Calculated properties

| formula | space group | functional | calculated electronic band gap [eV] |
|---|---|---|---|
| Cs2CaMgAs2 | P-4m2 | HISS | 2.13 |
| Au2AgSn | I-4m2 | HSE06 hybrid DFT | 0.00 |